Simulation summary

* gaseous ZrCl3(hfac), name: trichloro(hexafluoroacetylacetonato)zirconium: ωB97X-D3(BJ) min ∠Cl-Zr-O 88 degrees, ∠(Cl–Zr–O)_max 164 degrees, ∠O–Zr–O 75 degrees